Q: What does hybrid DFT (HSE06) give for ZrAgAl (space group P-62m)?
A: The density of states within about 0.2 eV of the Fermi level is 0.258 states/eV per atom.

Task: estimate the hybrid DFT (HSE06) result for Cu2FeAlO4 (space group P-3m1).
Answer: theoretical band gap 1.58 eV